DFT results

Crystal; System; Method; Remark; Length of the shortest aluminum–oxygen bond [angstrom]; Maximum Al–O bond length [angstrom]; Bond length between surface Al and adsorbate O [angstrom]
clean a-Al2O3 slab; "surface Al atom (bonded to 3 O, and to O of the adsorbate; 0.6 Å below the adsorbate-free surface's top heavy atom) beside reacted EtOH (split into C2H5O (on Al) and H (on O)), coverage 0.90 × 10¹⁴ cm⁻²"; r2SCAN+rVV10; "one small patch, and a learned potential made the glass; other products may be lower"; 1.68; 1.89; 1.73